Calculated properties

InAgMg2Se4 (010) (Cm), 4.3 Å film; BLYP (remark: doubtful: it includes the strain energy of another functional's geometry); γ_surf: 0.24 J m-2
MgCa2Sr2 (110) (I4/mmm), 8.8 Å film; r2SCAN+SOC; γ_surf: 0.47 J m-2
Sc3RhGa2 (P4/mmm), (110) surface, 9.3 Å film; r2SCAN+D3(BJ)-ATM; γ_surf: 1.57 J m-2
RhZrMg2 (100) (I4/mmm), 4.3 Å film; HSE06 hybrid DFT (remark: doubtful: it includes the strain energy of another functional's geometry); γ_surf: 1.25 J m-2
K2NaNbSe4 (I-42m), (100) surface, 12.0 Å film; MS2 (remark: doubtful: it includes the strain energy of another functional's geometry); γ_surf: 0.20 J m-2
GaSc3 (10-10) (P6_3/mmc), 10.7 Å film; HSE06 hybrid DFT (remark: doubtful: it includes the strain energy of another functional's geometry); γ_surf: 1.40 J m-2
Co3Pt (I4/mmm), (100) surface, 7.2 Å film; HSEsol (remark: doubtful: it includes the strain energy of another functional's geometry); γ_surf: 1.93 J m-2
NiLuLiGe (110) (F-43m), 6.5 Å film; GGA-PBEsol; γ_surf: 1.13 J m-2